trigonal Sb14Te3 (P-3m1) was studied in r2SCAN+D4, where its mean atomic volume equals 34.9 Å3/atom. Within DFT-r2SCAN, trigonal Al12Pd7Ta (P3m1) (non-spin-polarized) is found to have a mean atomic volume of 16.4 Å3/atom.